With r2SCAN meta-GGA, we obtain for an Ir substitutional on Ti in RuTi (Pm-3m, cubic) a Bader charge on Ir of -0.90 e, an Ir magnetic moment of 0.73 Bohr magnetons, a V_rel of -0.3 Å³, a shortest iridium-ruthenium distance of 2.71 Å and a shortest iridium-titanium distance of 2.96 Å.

Calculations on an Ir substitutional on Ti in TiB2 (P6/mmm, hexagonal) with r2SCAN meta-GGA yield a Bader charge on Ir of -0.09 e, an Ir magnetic moment of 0 Bohr magnetons, a V_rel of 1.0 Å³, a shortest iridium-boron distance of 2.40 Å and a shortest iridium-titanium distance of 3.03 Å.

Calculations on borosilicate glass (4 B : 15 Si) with a single Ir interstitial (q = +2, average of the lowest-energy sites of the cells) with r2SCAN meta-GGA (remark: the glass is a bond-switching model) yield a Bader charge on the Ir atom of 1.08 e and a total magnetization of 1 Bohr magnetons.